DFT results

Compound  Symmetry  System  Theory  Volume [Å³ per atom]
rhombohedral ZrSiC2  R3m  -  r2SCAN  13.4
orthorhombic ZnBi2O6  Pmn21  uniaxial strain ∥ [010]: +1.2%  MACE-MPA-0 (machine-learned potential)  14.2